DFT results

Within transition-state theory on ωB97M-V//r2SCAN+rVV10, the reaction Ru(tmm)(CO)3 → Ru(tmm)(CO)2* + CO (Ru(tmm)(CO)3 = tricarbonyl(trimethylenemethane)ruthenium) at a full inhibitor layer of aniline (bound by aniline → C6H6N* + H*; 1.7 per nm²), less one molecule per cell, on clean a-HfO₂ surface (at a gas pressure of 10 Pa, in a 1.19 nm² simulation cell) (remark: not checked against measurements; one patch of a glass that a learned potential made; the reference layer relaxed to a lower form; with estimated vibrations) is found to have a log10 of the net rate per site in s⁻¹ at 150 °C, ignoring competing reactions of -1.7, a log10 of the net rate per site in s⁻¹ at 250 °C, ignoring competing reactions of -1.5 and a log10 of the net rate per site in s⁻¹ at 350 °C, ignoring competing reactions of -1.4.